| crystal | symmetry | case | experimental value | theory | remark | result |
|---|---|---|---|---|---|---|
| tetragonal Ge₂Ru₂Sc | #139 | neutral vacant Ge site (Va(Ge)), 25-atom cell, from the pure elements | - | r2SCAN+SOC | doubtful: the cell, or its vacuum, may be too small for this result | formation energy 2.66 eV |
| cubic CuRhSnTi(1 1 0) surface | #216 | 4.4 Å film | - | HISS+SOC | - | work function 4.39 eV |
| rhombohedral Al₂As₅B₂Ga(112̄0) surface | #160 | 7.5 Å film | - | r2SCAN+D4 | - | surface energy 0.73 J/m2 |
| hexagonal Co₂P | #189 | Au at the Co position (Au(Co)) (4-fold site), 1 in 18 | - | optB88-vdW | doubtful: it includes the strain energy of another functional's geometry | substitution energy 2.15 eV |
| Fr₂Se | - | thin film exposing the (110) face, about 15 Å thick, with Rb for the outermost Fr | - | TM | - | electron affinity 2.16 eV |
| rhombohedral CoNi₂Zn | #166 | - | - | DFT (LDA) | - | density of states within about 0.2 eV of the Fermi level 1.077 states/eV per atom; mean Fermi velocity 2.921 10⁵ m/s; spin polarisation near the Fermi level -54.79 %; largest spin moment on one atom 1.517 μB |
| monoclinic Mo₃Se₁₀W₂ | #8 | - | - | r2SCAN+D3(BJ) | - | hole mass (harmonic mean over directions) 0.876 m_e |
| TiV₂ | - | thin film exposing the (110) face, about 9 Å thick, with Zr for the outermost Ti | - | DFT-PBEsol | - | mean distance to the nearest neighbour 2.458 Å; height between the outermost atoms 6.982 Å; distance from a replaced site to the nearest atom of the rest of the film 2.757 Å |
| InGa3Te2Se2 | P3m1 | neutral In-on-Se antisite (site 3 of 4), 48-atom cell, from the pure elements | - | DFT (LDA) | doubtful: it includes the strain energy of another functional's geometry | formation energy 2.44 eV |
| hexagonal MgNi₃(0001) surface | #194 | 8.2 Å film | - | SOGGA | - | density of states within about 0.2 eV of the Fermi level 1.207 states/eV per atom; spin polarisation near the Fermi level -59.44 %; largest spin moment on one atom 0.491 μB |
| hexagonal Co₂RuSc₃Sn₃(101̄0) surface | #189 | 12.8 Å film | - | PET-OMat-S (machine-learned potential) | - | surface energy 1.34 J/m2 |
| rhombohedral O₈Sr₃V₂ | #166 | Lu at the Sr position (Lu(Sr)) (10-fold site), 1 in 6 | undoped O8Sr3V2 (rhombohedral, R-3m): optical gap 3.85 eV (fundamental absorption boundary, optical absorption) | r2SCAN+D3(BJ)-ATM | - | theoretical widest gap near the Fermi level 3.513 eV; theoretical gap between filled and empty levels 0.000 eV |